Simulation summary

4H-silicon carbide [P6_3mc], Rh atom occupying a Si lattice site, Si_h site, net magnetic moment 2 μB when the charge is -1 and 3 μB when it is -2 / r2SCAN (remark: such values missed their lab check) / emission width at 0 K (hole capture at charge -2): 0.34 eV
monoclinic HfO2 [P21/c], N on O's site next to interstitial H, on the O site with 4 Hf neighbours at a mean 2.20 Å, net spin 1 μB at charge -1 and 0 μB at charge -2, in a metastable form at charge -1 / DD-r²SCAN (remark: one charge is never the lowest (negative U); the pair isn't bound at some charges; such values missed their lab check) / emission width at 0 K (electron capture at charge -1): 0.61 eV
diamond cubic Si [Fd-3m], interstitial Fe next to interstitial H, net spin 3 μB at charge +2 and 2 μB at charge +1, in a metastable form at charge +2 / HSE06 (remark: such values missed their lab check) / emission width at 0 K (electron capture at charge +2): 0.15 eV
β-silicon nitride, Ir interstitial defect, net magnetization 1 μB (q = -2), 0 μB (q = -3), metastable geometry for q = -3 / DD-r²SCAN (remark: one charge is never the lowest (negative U); such values missed their lab check) / emission width at 0 K (electron capture at charge -2): 0.61 eV / emission width at 0 K (hole capture at charge -3): 0.56 eV
wurtzite gallium nitride, Ir interstitial defect, net magnetization 0 μB (q = +3), 1 μB (q = +2), metastable geometry for q = +2 / HISS (remark: one charge is never the lowest (negative U); such values missed their lab check) / emission width at 0 K (hole capture at charge +2): 0.49 eV